formula; symmetry; functional; formation energy [eV/atom]
Cr2 In1 La2; Pbam, #55; GGA-PBE; 0.13
Hg3 Mg1 O6 Zn2; P3m1, #156; vdW-DF-cx; -1.18